Within r²SCAN, hexagonal VHf2B6 in P6/mmm, #191 is found to have a formation enthalpy of -0.91 eV atom⁻¹.